{"compound": "Br1 Cl2 K1", "space_group": "R-3m", "system": "with the lattice vectors of RbBrCl2", "method": "PET-MAD-S 1.6 (machine-learned potential)", "min. optical phonon freq. at Γ (imag. as negative) [cm-1]": 41.23}